DFT results

Compound, Space group, System, Theory, Remark, Result, expt.
thallium indium fluoride Tl3In2F7, "P1, #1", -, optB86b-vdW, -, volume per atom 19.7 Å³/atom, -
Li2MgH4, I4/mmm, -, r2SCAN+rVV10, -, theoretical density 0.98 g/cc; energy relative to the most stable decomposition products 136 meV atom⁻¹; cohesive energy 2.32 eV/atom, -
Zr-Pd compound Zr2Pd, "I4/mcm, #140", -, PBEsol with the coupling to phonons, -, Sommerfeld coefficient 15.94 mJ/(mol K²), -
Ra-Ba compound RaBa, "Pm-3m, #221", -, r²SCAN, -, "min. plasma freq. over all directions 2.93 eV; largest principal value of the plasma frequency tensor 2.93 eV; rms Fermi velocity 4.61 10⁵ m/s; ρ × λ 27.1 10⁻¹⁶ Ω m²; ρ_0λ along the optimal transport axis 27.1 10⁻¹⁶ Ω m²; resistivity × electron MFP, worst axis 27.1 10⁻¹⁶ Ω m²", -
Sc2PbBr4Cl4, "C2/m, #12", -, r²SCAN, -, high-frequency dielectric constant 3.80, -
chromium sulfide Cr2S3, "Immm, #71", -, r2SCAN+rVV10, -, magnetic moment 0.00 μB/atom, -
rubidium lithium titanium telluride Rb2Li2TiTe4, "P4_2/mcm, #132", "gap: HSE06, wavelength: 589, thickness: 500", "an independent-particle absorption spectrum (r2SCAN+rVV10, shifted to HSE06's gap)", -, calculated absorption onset relative to the band gap 0.45 eV; polarization anisotropy of the absorption onset 0.08 eV; linear absorption coefficient at a wavelength of 589 nm 0.12 per μm; theoretical maximum solar cell efficiency for a film 500 nm thick 13.8 %; index of refraction at 589 nm 2.66; birefringence value (Δn) at λ = 589 nm 0.013, -
Mg-Zr-Ga compound MgZrGa2, "P4/mmm, #123", -, PBEsol, -, magnetic moment 0.00 μB/atom, -
SnGeTe2, "R3m, #160", -, r2SCAN+rVV10, -, ΔH_f -0.16 eV/atom, -
Sr2I3Br, "P2_1, #4", -, r2SCAN+rVV10, -, min. optical phonon freq. (Γ point) 28 cm⁻¹; highest Γ-point phonon frequency including LO–TO splitting 168 cm⁻¹; mean wavenumber of the polar vibrational modes 53 cm⁻¹, -
wurtzite CdS, "P6_3mc, #186", -, HSE06, -, calculated energy gap 2.20 eV, "band gap 2.42 eV (wurtzite, at Γ)"
lutetium silver telluride LuAgTe2, "P3m1, #156", -, r2SCAN+rVV10, -, ΔH_f -0.96 eV/atom, -
thallium titanium sulfide TlTiS2, "R-3m, #166", -, r²SCAN, -, theoretical density 6.10 g/cc; energy relative to the most stable decomposition products 20 meV atom⁻¹; cohesive energy 4.36 eV/atom; density of states at the Fermi level 0.59 per eV per atom, -
VTc4FeGe2, P4/mmm, -, PBE, -, volume per atom 13.8 Å³/atom, -
CaLa3H2, R3m, -, r²SCAN, -, maximum on-site magnetic moment 0.26 μB; magnetization 0.00 T; absolute spin polarisation at the Fermi level 0.0 %; energy advantage of parallel spin alignment over the best alternative arrangement -18.2 meV per magnetic atom, -
tin antimonide SnSb4, "R-3m, #166", -, rev-vdW-DF2, -, magnetic moment 0.00 μB/atom, -
lithium beryllium aluminum sulfide LiBe3AlS5, "P2_1, #4", -, r²SCAN, -, volume per atom 16.4 Å³/atom, -
Mg2Li2TeO6, "C2/m, #12", -, r²SCAN, without LO-TO splitting, highest Γ-point phonon frequency 675 cm⁻¹, -
lanthanum tin sulfide La2SnS4, "Cc, #9", -, "r2SCAN, of the electrons alone, at long wavelengths", -, optical birefringence 0.029; refractive index n 2.903, -
Nb2Hf3Ge3C, "P6_3/mcm, #193", -, r2SCAN+rVV10, -, volume per atom 16.0 Å³/atom, -
Zn2RbAs2H, "I4mm, #107", -, r²SCAN, -, volume per atom 21.3 Å³/atom, -
barium nickel silicide Ba2NiSi3, "P-62m, #189", -, r²SCAN, -, theoretical density 4.73 g/cc; energy relative to the most stable decomposition products 3 meV atom⁻¹; cohesive energy 4.34 eV/atom; density of states at the Fermi level 0.43 per eV per atom, -
LiSb2Te, "P4/mmm, #123", -, "r2SCAN+rVV10, for the best-conducting or the mean polarisation", -, first plasmon energy E_p (best-conducting or mean polarisation) 4.86 eV, -
Zr2BCl2, "P-3m1, #164", -, r2SCAN+rVV10, -, net transport spin polarization along the majority-spin direction 0.0 %; rms Fermi velocity 6.81 10⁵ m/s; min. plasma freq. over all directions 0.48 eV; ρ × λ 23.2 10⁻¹⁶ Ω m²; ρ_0λ along the optimal transport axis 15.5 10⁻¹⁶ Ω m²; largest principal value of the plasma frequency tensor 4.65 eV, -